DFT (r2SCAN) gives polar orthorhombic ZrO2 (space group Pca2_1) with 6.25% of the cations replaced by Y and 3.12% by W (mechanically free, single SQS configuration Zr29Y2WO64, uniform polarization flip, spacer layers turn polar and polar layers turn into spacers) (remark: not checked against measurements) a switching barrier E_b of 30.4 meV per formula unit, an energy difference between the reversed and initial states at fixed dopant positions of 0.7 meV per formula unit and a half of the polarisation reversal 2P_s along the c-axis of 50.5 μC/cm2.
DFT-PBEsol predicts that Ruddlesden-Popper Sr4Ti3O10 with 4 Ba for Sr in 2 formula units (lowest arrangement found, stress-free, space group Fmm2) (remark: not checked against measurements) has a calculated band gap of 1.89 eV.
hybrid DFT (HSE06) predicts that Zr on Ga's site in zinc-blende GaP (F-43m) (charge -1, spin 1, about Td symmetry, nucleus: Zr with 4 P at 2.51 to 2.52 Å, part of the defect and with the most spin) (remark: hardly checked against measurements for such a metal; much of the isotropic part may be the PAW potential's error; the isotropic part is numerically unsure by about 3 MHz; the orbital term is left out, and may be large; the isotropic part lacks core polarization) has an isotropic hyperfine parameter a for zirconium-91 of 44.1 MHz.
optB88-vdW//rev-vdW-DF2 predicts that the reaction CH3CH2OH* → CH2CH2OH* + H* on Ru(0001) precovered with 11.8 F per nm² (1.02 nm² cell) (remark: not checked against measurements) has a reaction energy relative to isolated adsorbed species, without coadsorbate interactions of 1.60 eV.
PBE0-D3(BJ) on r2SCAN+rVV10 geometries predicts that the reaction Si-O + HCl → Si-Cl + H-O of one molecule with one Si-O bond in borophosphosilicate glass (Si28B6P4O75, B:P:Si = 3:2:14) (at a typical Si–O–Si linkage of 150°, breaking bond 1.61 Å, target Si bonded to 4 O, leaving O to 2 Si) (remark: the glass is a bond-switching model) has a calculated HOMO–LUMO gap at Γ of the initial molecule-free cell of 7.63 eV, a calculated supercell band gap at Γ with the unreacted molecule nearby of 7.66 eV, a calculated band gap E_g at Γ for the transition structure of 7.25 eV and a calculated Γ-point band gap of the product supercell of 7.55 eV.
DFT (r2SCAN) predicts that an Au dopant on a Ga site in CuAu-I ordered In0.5Ga0.5As (spin state with total moment 0 μB for defect charge 0 and 1 μB for defect charge -1) (remark: the spin is unsure; such values missed their lab check) has a relaxation energy in charge state 0, from the equilibrium geometry of charge state -1 of 0.06 eV, a Huang–Rhys factor S for relaxation in charge state 0 from the geometry of charge state -1 of 4.5, an energy of the effective phonon mode at charge 0, 1D configuration coordinate for the 0/-1 transition of 10 meV, a relaxation energy in charge state -1, from the equilibrium geometry of charge state 0 of 0.06 eV, a Huang–Rhys factor S for relaxation in charge state -1 from the geometry of charge state 0 of 4.7 and an energy of the effective phonon mode at charge -1, 1D configuration coordinate for the 0/-1 transition of 11 meV.
DFT-PBEsol predicts that the band of the bend of OH bonded to Si (mixed with the Si-O stretch of OH bonded to Si; motion of the slab's own bonds; the lower in wavenumber of 2 such; one mode per cell) at the reacting site before the step O-SiMe3* + MoO2Cl2 → O-MoO2Cl* + SiMe3Cl (earlier: SiMe3(NMe2) binds at O-H and loses NMe2 as HNMe2) on Q³ α-cristobalite SiO2(101) surface (4.9 SiOH nm⁻²) (in-plane cell area of 1.6 nm²) (remark: not checked against measurements; rough, from few k-points) has a total in-plane IR intensity per cell (both components added) of 44 km/mol.
r2SCAN on HSE06 geometries predicts that a Nb dopant on a Zr site paired with a Ge dopant on a Zr site in monoclinic ZrO2 (P21/c) (0 charge state, S = 1/2, symmetry close to C1) (remark: this charge is never the stable one) has a total germanium spin population of 0.47 electrons, a total niobium spin population of 0.02 electrons, a total oxygen spin population of 0.46 electrons and a total zirconium spin population of 0.05 electrons.
PBEsol on r2SCAN geometries predicts that In migration by the vacancy mechanism in Ru2Al3 (I4/mmm) (on Ru's site, paired with a vacancy of Ru) (remark: not checked against measurements; an upper bound; activation energies built on it missed their lab check) has a migration barrier within the (001) plane of 3.35 eV, an upper-bound activation energy for migration in three dimensions of 6.47 eV and an energy of the highest solute–vacancy exchange transition state above the lowest-energy solute–vacancy pair of 2.30 eV.
G0W0@ωB97X-D3(BJ)//ωB97X-D3(BJ) predicts that gaseous [AlMe2Cl]2 (name: chlorodimethylaluminium dimer) (remark: not checked against measurements) has a binding energy of occupied level 14 counted down from the HOMO, degenerate levels counted once of 25.8 eV.
DD-RSH-CAM gives a P dopant on a F site in fluorite CaF2 an emission linewidth at 300 K for hole capture by the +1 charge state of 1.03 eV.
RPBE on rescaled r2SCAN geometries gives a free-standing 0.42 nm diameter [110] nanowire of TaN (Fm-3m) (4 atoms per repeat, as Ta2N2) (remark: another spin state competes) a DOS at E_F of 0.405 states/(eV atom).